Rb2SCl4I2 in I4/mmm by DFT (PBEsol) (remark: doubtful) -> static dielectric constant κ 56
MgCdZn2TeSe3 in Cm by DFT (r2SCAN) -> static dielectric constant κ 9